First-principles data

We ran r²SCAN molecular dynamics on a recoiling As atom in AlAs [F-43m, No. 216] (individual trajectory, 144-atom cell, T = 0 K, struck atom bound to 4 Al atoms and given 14.3 eV of kinetic energy, directed about 3° from [111] and 68° from the direction of a bonding partner, Al atom 4.2 Å forward along the recoil axis at a lateral offset of 2.1 Å) and found that its E_kin of the PKA at 6.73 fs is 13.67 eV, its E_kin of the PKA at 8.63 fs is 13.37 eV, its E_kin of the PKA at 12.48 fs is 12.73 eV, its E_kin of the PKA at 18.46 fs is 11.75 eV, its E_kin of the PKA at 26.83 fs is 10.22 eV and its E_kin of the PKA at 41.07 fs is 6.54 eV.
When a recoiling N atom in Si3N4 (β-Si3N4 structure, on a threefold axis, bonded to 3 Si, 182-atom cell at 0 K, kicked about 3° off [10-10], 6° from pointing at a bonded neighbour, on a line that passes 0.2 Å from the Si atom 1.7 Å ahead, one trajectory after a recoil of 46.9 eV) is calculated with r²SCAN molecular dynamics, the E_kin of the PKA at 294.29 fs is 0.06 eV.
When a recoiling In atom in InGaAs2 (CuAu-ordered zinc blende structure, bonded to 4 As, 144-atom cell at 0 K, kicked along [-0.52 -0.3 1], 24° from pointing at a bonded neighbour, on a line that passes 1.1 Å from the As atom 2.4 Å ahead, one trajectory after a recoil of 17.2 eV) is calculated with r²SCAN molecular dynamics, the E_kin of the PKA at 835.49 fs is 0.09 eV.
When a recoiling Sb atom in Sb2Te3 (tetradymite structure, primary knock-on atom coordinated by 6 Te, 140-atom simulation cell at 0 K with the r2SCAN+rVV10 lattice, Miller-Bravais recoil direction [-0.38 -0.62 1 0.15], 31° from the nearest bond direction, straight-line path passing 1.5 Å from the Te atom 2.6 Å ahead, single 7.57 eV recoil event) is calculated with r²SCAN molecular dynamics, the E_kin of the PKA at 8.04 fs is 7.38 eV, the E_kin of the PKA at 11.33 fs is 7.17 eV, the E_kin of the PKA at 18.08 fs is 6.45 eV, the E_kin of the PKA at 25.28 fs is 5.21 eV, the E_kin of the PKA at 38.17 fs is 2.82 eV and the E_kin of the PKA at 55.1 fs is 1.53 eV.
We ran r²SCAN molecular dynamics on a recoiling O atom in InGaZnO4 (layered, Ga/Zn-ordered structure, axes b < a < c, bonded to 3 In and 1 Zn, 182-atom cell at 0 K, kicked along [0.04 1 0.49], 31° from pointing at a bonded neighbour, on a line that passes 1.1 Å from the O atom 2.6 Å ahead, one trajectory after a recoil of 20.6 eV) (remark: may be off, as a trajectory didn't conserve energy well) and found that its E_kin of the PKA at 315 fs is 0.12 eV and its E_kin of the PKA at 468.3 fs is 0.12 eV.